Calculated properties

hydrogen-terminated Si(001)-2×1 surface, reaction SnCl4(g) + H* → SnCl3* + HCl(g) (exchange with a surface group; the two bonds swap partners) at a surface Ge atom next to Si, surface supercell of 2.36 nm² by r²SCAN+rVV10 (remark: not checked against measurements; a lower path may exist) → activation barrier (from the adsorbed state) 1.24 eV, transition-state energy (relative to the separated reactants) 0.87 eV, reverse barrier (from the adsorbed products) 1.64 eV, overall barrier (largest rise from any state to a later one, desorption included) 1.24 eV
β-Si3N4(0001) terminated with 6.0 NH2 and 6.0 NH groups per nm², reaction N-H* + ZnEt2 → N-ZnEt* + C2H6 (first ligand exchange), surface supercell of 1.50 nm² by ωB97M-V//r²SCAN+rVV10 with a CCSD(T) cluster correction (remark: r2SCAN+rVV10 missed its lab check on barriers) → activation barrier (from the adsorbed state) 1.40 eV, transition-state energy (relative to the separated reactants) 0.59 eV, reverse barrier (from the adsorbed products) 1.90 eV, overall barrier (largest rise from any state to a later one, desorption included) 1.40 eV
clean Si(001)-2×1, with one As atom in the nearest like top site that isn't bonded to the site, reaction GeH4(g) → GeH3* + H* (dissociative adsorption) at the two atoms of one dimer (bare Si and bare Si), 2.36 nm² cell by r²SCAN+rVV10 (remark: this method missed its lab check on barriers) → activation barrier (from the adsorbed state) 0.32 eV, transition-state energy (relative to the separated reactants) -0.08 eV, reverse barrier 2.38 eV
amorphous HfO2 with 6.7 OH per nm², reaction C3H7Cl2Si* + H2O → C3H8Cl2OSi + H* at a full inhibitor layer of trichloro(propyl)silane (bound by Si(nPr)Cl3 + H* → SiC3H7Cl2* + HCl; 2.5 per nm²), 1.19 nm² cell by HSE06-D3(BJ)//r²SCAN+rVV10 (remark: r2SCAN+rVV10 missed its lab check on layers' densities and losses; a higher saddle may lie on the way; a lower path may exist; one patch of a glass that a learned potential made; other bonds change too) → activation barrier (from the adsorbed state) 1.59 eV, transition-state energy (relative to the separated reactants) 0.89 eV
amorphous MoO3 with 4.1 OH per nm² (a model of molybdenum's native oxide), reaction C3H9OSi* + H* → C3H10OSi at a full inhibitor layer of (dimethylamino)trimethylsilane (bound by SiMe3(NMe2) + H* → SiC3H9* + C2H7N; 2.7 per nm²), 1.46 nm² cell by HSE06-D3(BJ)//r²SCAN+rVV10 (remark: r2SCAN+rVV10 missed its lab check on layers' densities and losses; an approximate top, which may be no true saddle; one patch of a glass that a learned potential made) → activation barrier 0.76 eV
Mo (110), bare, reaction Hhfac → C5HF6O2* + H* (by C-H scission; Hhfac = hexafluoroacetylacetone (enol)), supercell area of 1.12 nm² by r²SCAN+rVV10 (remark: this method missed its lab check on barriers) → activation barrier (from the adsorbed state) 0.71 eV, transition-state energy (relative to the separated reactants) -2.94 eV
H-passivated Ge(001)-(2×1) with −3.0% biaxial in-plane strain, reaction H* + H* → H2(g) (recombinative desorption; both atoms leave one Ge atom) with both atoms from the first of two neighbouring top atoms that aren't dimerised (GeH-H and GeH-H), surface supercell of 2.41 nm² by RPBE//r²SCAN+rVV10 (remark: r2SCAN+rVV10 missed its lab check on barriers) → activation barrier 1.54 eV, reverse barrier (from the adsorbed products) 0.73 eV
otherwise H-saturated Si(110), reaction CH3* + H* → CH4(g) (recombinative desorption) at two bonded surface atoms (Si-CH3 and Si-H), surface supercell of 1.25 nm² by HSE06-D3(BJ)//r²SCAN+rVV10 with a CCSD(T) cluster correction (remark: r2SCAN+rVV10 missed its lab check on barriers) → activation barrier (from the start of the path) 3.26 eV, reverse barrier (from the adsorbed products) 1.41 eV
W (110), bare, reaction MoO2Cl2 → MoO2Cl* + Cl* at a full inhibitor layer of acetic acid (bound by AcOH → C2H3O2* + ½ H2; 7.4 per nm²), supercell area of 1.48 nm² by optB88-vdW//r²SCAN+rVV10 (remark: not checked against measurements; from a constrained structure, not a true saddle; the adsorbed precursor is ionized, so this holds only at about one per cell; the inhibitors move aside, over an unknown barrier) → activation barrier (from the adsorbed state) 1.74 eV
clean (100) surface of TiN, reaction triazole → C2H2N3* + H* (by N-H scission, on the surface's metal atoms; triazole = 1,2,4-triazole), supercell area of 1.16 nm² by rev-vdW-DF2//r²SCAN+rVV10 (remark: r2SCAN+rVV10 missed its lab check on barriers) → activation barrier (from the adsorbed state) 1.03 eV, transition-state energy (relative to the separated reactants) 0.00 eV
hydroxylated α-cristobalite SiO2(101) with 4.9 single silanols per nm², reaction O-HfBr3* + H2S → O-HfBr2(SH)* + HBr (co-reactant's ligand exchange; following O-H* + HfBr4 → O-HfBr3* + HBr; the grafted Hf is bonded to one O and one OH of the surface), surface supercell of 1.63 nm² by ωB97M-V//r²SCAN+rVV10 (remark: r2SCAN+rVV10 missed its lab check on barriers) → activation barrier (from the adsorbed state) 1.22 eV, transition-state energy (relative to the separated reactants) 0.71 eV, reverse barrier (from the adsorbed products) 0.26 eV, overall barrier (largest rise from any state to a later one, desorption included) 1.22 eV
a-HfSiO4, reaction Hf-O + NH3 → Hf-NH2 + H-O of one molecule with one Hf-O bond, one scissile bond of 1.93 Å selected for a low-lying transition state, with 6 O around the target Hf and 2 Hf around the leaving O, whose other bond is at 144° to it by PBE0-D3(BJ) on r²SCAN+rVV10 geometries (remark: barely checked against measurements; a learned potential made the glass; other bonds change too; probably about 0.2 eV too low, to judge by coupled cluster on molecules; the search is unsure in glasses with a metal; includes the molecule's move from another atom, where it may react more easily; the attacked bond doesn't fully break) → activation barrier (from the molecule's lowest state beside the bond) 0.47 eV
H-covered GaN(0001)-(2×2) surface with N adatoms, reaction H(g) + H* → H2(g) (abstraction by a radical) at a surface N adatom, surface supercell of 1.05 nm² by ωB97M-V//r²SCAN+rVV10 (remark: r2SCAN+rVV10 missed its lab check on barriers) → activation barrier (from the adsorbed state) 0.55 eV, transition-state energy (relative to the separated reactants) 0.63 eV, reverse barrier (from the adsorbed products) 0.25 eV, overall barrier (largest rise from any state to a later one, desorption included) 0.63 eV
amorphous AlOF, ligand transfer F* + AlCl(CH3)2 → CH3* + AlFCl(CH3), which hands CH3 to a top Al atom (originally bonded to 4 F and 2 O), 1.39 nm² cell by rev-vdW-DF2//r²SCAN+rVV10 (remark: r2SCAN+rVV10 missed its lab check on barriers; a higher saddle may lie on the way; a lower path may exist; one site of one small amorphous model; other bonds change too; the barrier may be largely the molecule's release from another site; the starting site has a lower form) → activation barrier (from the adsorbed state) 2.20 eV
Cl-terminated rutile TiO2(110) with terminal and bridging chlorine coverages of 2.6 and 2.6 nm⁻², respectively, etch step *TiCl2 + *O + HF(g) + H2O(g) → *TiCl2-F + *O-H + H2O(g) (HF splitting its H-F bond over TiCl2 and O, with H2O as the proton's relay), initial bond lengths of one Ti at the site: Ti–O 1.83, 1.84, 1.96, 2.01 Å and Ti–Cl 2.47, 2.50 Å, 1.15 nm² cell by HSE06-D3(BJ)//r²SCAN+rVV10 (remark: not checked against measurements; a barrierless path may exist; a higher saddle may lie on the way; includes the strain of a crowded layer; sensitive to the slab's thickness; the barrier may be largely the molecule's release from another site; the saddle covers only a later part of the step) → activation barrier (from the adsorbed state) 1.15 eV, transition-state energy (relative to the separated reactants) -0.97 eV
clean Si(001)-(2×1) with one top-layer Sb neighbour that is not bonded to the reaction site, at the nearest like site, reaction SiH2Cl2(g) → SiHCl2* + H* (dissociative adsorption) at the two atoms of one dimer (bare Si and bare Si), surface supercell of 2.36 nm² by HSE06-D3(BJ)//r²SCAN+rVV10 (remark: r2SCAN+rVV10 missed its lab check on barriers) → activation barrier (from the adsorbed state) 0.20 eV, transition-state energy (relative to the separated reactants) -0.39 eV, reverse barrier 2.19 eV, overall barrier (largest rise from any state to a later one) 0.20 eV
clean (10-10) facet of wurtzite-phase ZnO, reaction MoO2Cl2 → MoO2Cl* + Cl* (dissociative adsorption), surface supercell of 1.34 nm² by ωB97M-V//r²SCAN+rVV10 (remark: r2SCAN+rVV10 missed its lab check on barriers; a lower path may exist) → activation barrier (from the adsorbed state) 0.24 eV, transition-state energy (relative to the separated reactants) -2.30 eV, reverse barrier 0.90 eV
otherwise H-covered 4H-SiC(000-1) with bilayer steps, reaction SiH3* → SiH2* + H* (decomposition of an adsorbed fragment; the group's H moves to a surface Si atom that is two bonds from its site) at two neighbouring atoms of a step's edge (Si-SiH3 and bare Si), 2.62 nm² cell by r²SCAN+rVV10 (remark: this method missed its lab check on barriers) → activation barrier 0.51 eV, reverse barrier 0.60 eV
H-covered Ru(0001) (1 ML, fcc sites), reaction MoO2Cl2 → MoO2Cl* + Cl*, supercell area of 1.01 nm² by rev-vdW-DF2//r²SCAN+rVV10 (remark: r2SCAN+rVV10 missed its lab check on barriers; a lower path may exist) → activation barrier (from the adsorbed state) 1.01 eV, transition-state energy (relative to the separated reactants) 0.64 eV
hydroxylated α-Al2O3(0001) with 15.3 bridging OH/nm², reaction OH* + aniline → NHPh* + H2O (surface group's replacement), surface supercell of 1.37 nm² by rev-vdW-DF2//r²SCAN+rVV10 (remark: not checked against measurements; a higher saddle may lie on the way; a lower path may exist; the product isn't quite the equation's) → activation barrier (from the adsorbed state) 2.62 eV, transition-state energy (relative to the separated reactants) 1.99 eV, reverse barrier (from the adsorbed products) 0.73 eV, overall barrier (largest rise from any state to a later one, desorption included) 3.07 eV
a-Si2N2O, reaction Si-N + HBr → Si-Br + H-N of one molecule with one Si-N bond, at the bond site of the lowest-energy saddle point identified by r²SCAN+rVV10 (remark: barely checked against measurements; a learned potential made the glass; probably about 0.2 eV too low, to judge by coupled cluster on molecules; the molecule may have easier ways to react; the attacked bond doesn't fully break) → activation barrier (from the molecule's lowest state beside the bond) 0.21 eV
Si0.75Ge0.25(001)-(2×1) at the Si in-plane lattice parameter (ε = −1.0%), otherwise clean, reaction Cl* + H* → HCl(g) (recombinative desorption) at the two atoms of one dimer (Si-Cl and Si-H), surface supercell of 2.36 nm² by r²SCAN+rVV10 (remark: this method missed its lab check on barriers; a lower path may exist; no saddle was found; one random arrangement of the alloy) → activation barrier 2.86 eV
bare GaN(10-10), reaction Sc (adatom) + Ga (top layer) → Sc (top layer) + Ga (adatom) (an adatom's exchange into the top layer), surface supercell of 1.32 nm² by rev-vdW-DF2//r²SCAN+rVV10 (remark: not checked against measurements) → activation barrier 0.39 eV, reverse barrier 1.95 eV
clean Ge(001)-2×1, reaction PH3(g) → PH2* + H* (dissociative adsorption; PH2 goes to the Ga atom and H to the Ge atom) at the two atoms of one dimer (bare Ge and bare Ga), 2.56 nm² cell by r²SCAN+rVV10 (remark: this method missed its lab check on barriers; the adsorbed state is at another site) → activation barrier (from the adsorbed state) 1.25 eV